DFT results

When a neutral F vacancy (site 3 of 3) in a sheet of MgSb₂F₈ (33-atom supercell, referenced to the pure elements) is calculated with PBEsol, the defect formation energy is 4.6 eV.

We ran PET-MAD-S 1.6 (machine-learned potential) on a neutral C vacancy (next to 6 Ta) in Ta₃HfC₂As₂ [P3m1] (32-atom supercell, referenced to the pure elements) and found that its defect formation energy is 1.7 eV.